First-principles data

1. cubic Cs6OTe2 (Fm-3m): TASK hole effective mass m_h* harmonically averaged over directions 0.924 m₀
2. triclinic AuCuInGaTe3Se (P1): DFT (r2SCAN) (remark: doubtful: the gap is so narrow that the bands may be inverted) hole effective mass m_h* harmonically averaged over directions 0.128 m₀
3. hexagonal Co2Mn3O8 (P6_3mc): DFT (r2SCAN) (remark: not the ground state; doubtful: the cell isn't fully relaxed) hole effective mass m_h* harmonically averaged over directions 2.007 m₀, maximum local spin moment 2.704 Bohr magnetons
4. orthorhombic Pb3CdS4 (Pmmm): hybrid DFT (HSE06) hole effective mass m_h* harmonically averaged over directions 0.118 m₀
5. Rb2I2BrCl (Cm), 1 + 1 superlattice: N12 (remark: doubtful) hole effective mass m_h* harmonically averaged over directions 2.493 m₀
6. rhombohedral In2PbBr6 (R3): r2SCAN+rVV10 hole effective mass m_h* harmonically averaged over directions 2.472 m₀
7. Li2InGaTe4 (I-4): DFT (PBEsol) hole effective mass m_h* harmonically averaged over directions 0.362 m₀, Hill shear modulus 11.35 GPa, Young's modulus E in the Hill approximation 29.95 GPa, C11 36.69 GPa, C12 19.95 GPa
8. trigonal InSiCN (P3m1): SCAN hole effective mass m_h* harmonically averaged over directions 0.533 m₀
9. monoclinic AgAuSnO2 (C2/c): LAK hole effective mass m_h* harmonically averaged over directions 0.491 m₀
10. rhombohedral ordered Mg0.4Zn0.6Se0.4Te0.6 (R3m): DFT (PBEsol) hole effective mass m_h* harmonically averaged over directions 0.261 m₀, Hill shear modulus 17.95 GPa, Young's modulus E in the Hill approximation 47.84 GPa, C11 77.75 GPa, C12 34.17 GPa
11. rhombohedral KAlS2 (R-3m): DFT (LDA) hole effective mass m_h* harmonically averaged over directions 0.725 m₀, Hill shear modulus 38.76 GPa, Young's modulus E in the Hill approximation 97.00 GPa, C11 121.3 GPa, C12 43.68 GPa
12. tetragonal CsMgAgTe2 (I-4m2): DFT (r2SCAN) hole effective mass m_h* harmonically averaged over directions 0.530 m₀
13. RbK2ReO4 (I-4): r2SCAN+rVV10 (remark: doubtful) hole effective mass m_h* harmonically averaged over directions 4.617 m₀
14. SnSiSe4 (I-4): rev-vdW-DF2 (remark: doubtful) hole effective mass m_h* harmonically averaged over directions 0.560 m₀
15. orthorhombic ordered AlP0.2As0.6Sb0.2 (Imm2): vdW-DF (remark: doubtful) hole effective mass m_h* harmonically averaged over directions 0.288 m₀
16. orthorhombic Ca2TiO4 (Pbam): DFT (r2SCAN) hole effective mass m_h* harmonically averaged over directions 1.292 m₀
17. rhombohedral ordered CdSe0.2Te0.8 (R3m): DFT (PBEsol) hole effective mass m_h* harmonically averaged over directions 0.124 m₀
18. orthorhombic Ba3Br2Cl4 (Amm2): DFT (r2SCAN) (remark: doubtful) hole effective mass m_h* harmonically averaged over directions 1.253 m₀
19. rhombohedral CsBiSTe (R3m): r2SCAN+SOC (remark: doubtful) hole effective mass m_h* harmonically averaged over directions 0.368 m₀
20. tetragonal ordered CdSn0.5Ge0.5P2 (I-4): DFT (r2SCAN) hole effective mass m_h* harmonically averaged over directions 0.186 m₀
21. AgAlSnTe3S (P1): DFT (LDA) (remark: doubtful) hole effective mass m_h* harmonically averaged over directions 0.277 m₀
22. SrLa2F8 (C2/m): vdW-DF-cx (remark: doubtful) hole effective mass m_h* harmonically averaged over directions 1.944 m₀
23. tetragonal MgGa2Se4 (P-42m): DFT (LDA) (remark: doubtful) hole effective mass m_h* harmonically averaged over directions 0.766 m₀
24. orthorhombic BaTiF6 (Cmme): SCAN+rVV10 (remark: doubtful) hole effective mass m_h* harmonically averaged over directions 2.107 m₀